First-principles data

## W2Se3S (space group P-6m2)
r2SCAN, averaged at 300 K results
mean hole effective mass mh*: 0.77 m₀

## KFeSe2 (space group C2/c)
r2SCAN+rVV10, averaged at 300 K results
mean hole effective mass mh*: 1.12 m₀

## LiGa2SbO6 (space group R3)
PBE, averaged at 300 K results
mean hole effective mass mh*: 2.87 m₀

## lanthanum indate (space group R3c)
a calculation of effective masses (r2SCAN on HSE06's structure, without spin-orbit coupling) results
mean hole effective mass mh*: 3.31 m₀
electron density-of-states effective mass: 0.48 m₀
electron effective mass in the lightest direction: 0.39 m₀
electron effective mass in the heaviest direction: 0.55 m₀
energy separation to the next conduction band at the CBM: 1.43 eV
hole density-of-states effective mass: 11.83 m₀

## silver tetrachloroaurate (space group I-4)
r2SCAN, averaged at 300 K results
mean hole effective mass mh*: 1.87 m₀

## bismuth bromide (space group Cmcm)
r2SCAN+D4, averaged at 300 K results
mean hole effective mass mh*: 1.49 m₀

## LiHf2N3 (space group Cmce)
r2SCAN, averaged at 300 K results
mean hole effective mass mh*: 0.759 m₀

## LiCr2SbO6 (space group R3)
r2SCAN+U, averaged at 300 K results
mean hole effective mass mh*: 7.35 m₀

## Ca2MnZnSb2F2 (space group R3m)
r2SCAN, averaged at 300 K results
mean hole effective mass mh*: 0.56 m₀

## Li2SrNb2O7 (space group I4/mmm)
r2SCAN, averaged at 300 K results
mean hole effective mass mh*: 2.95 m₀

## rubidium magnesium iodide (space group P63/mmc)
r2SCAN+rVV10, averaged at 300 K results
mean hole effective mass mh*: 1.01 m₀

## Tl3SeI (space group Cmcm)
r2SCAN+rVV10, averaged at 300 K results
mean hole effective mass mh*: 0.26 m₀